Crystal  Space group  Method  Average electron transit velocity for the first 50 nm traveled in a 300 kV/cm field [10⁷ cm/s]  Electron drift velocity under an applied field of 300 kV/cm [10⁷ cm/s]
orthorhombic Ca2SnO4 (calcium orthostannate)  Pbam  ensemble Monte Carlo (on r2SCAN's valleys corrected by HSE06)  1.57  1.62